Computed values

r²SCAN+rVV10 run on orthorhombic Hg1 Mg2 S2 Se1 (Cmc2_1, #36) finished: lattice thermal conductivity in its best direction at 300 K by the Boltzmann equation in r2SCAN = 2.38 W/(m K)
r2SCAN run on orthorhombic Ga1 N3 O1 Sr4 (Pbca, #61) finished: shear modulus = 40 GPa, Young's modulus = 101 GPa